cubic Cs2SnCl6 (111) deposited on cubic GeTe (111) / r²SCAN+rVV10 / work of separation (WoS): 0.189 J/m² / shortest film–substrate distance: 3.45 Å / interface dipole potential: -0.350 eV
pyroxene-type BiGaO3 (100) deposited on rhombohedral Al2O3 (01-12) / r²SCAN+rVV10 / work of separation (WoS): 2.09 J/m² / shortest film–substrate distance: 1.81 Å / interface dipole potential: -1.89 eV
Pm-3n W(110) on F-43m InP(110) / r²SCAN+rVV10 (remark: this method failed a lab check: work of separation) / work of separation (WoS): 3.26 J/m²
TiO2 (101) [P42/mnm] deposited on antifluorite Be2C (111) / r²SCAN+rVV10 / work of separation (WoS): 1.48 J/m² / shortest film–substrate distance: 1.61 Å / interface dipole potential: 1.03 eV